DFT results

At the HSE06 on r2SCAN geometries level, an In atom (bonded to 6 O; 3.91 Å from the defect) at an O vacancy holding one H (charge -1; as H on metal; the missing O was bonded to 2 In, 1 Ga and 1 Zn; nearest metals Ga at 1.8 Å, Zn at 1.9 Å, In at 2.3 Å, In at 3.5 Å and In at 3.6 Å) in non-crystalline InGaZnO₄ formed by cooling at 270 kelvin per picosecond (remark: such values missed their lab check, which had only other elements; a learned potential made the glass; metals trap two of the electrons, and in HSE06 such forms are almost never as stable as charge +1; includes a lasting rearrangement of the glass) shows a nuclear quadrupole interaction constant C_Q(¹¹⁵In) of -141 MHz.